Computed values

[PBEsol+DMFT] Cu₅Co₂Al [#12]: largest long-lived d-shell local moment in the paramagnetic state = 0.776 μ_B, largest instantaneous d-shell moment m_inst = 1.501 μ_B, quasiparticle mass enhancement = 2.194